BaMg2O3 (Immm); r2SCAN; shear modulus 68 GPa; Young's modulus 171 GPa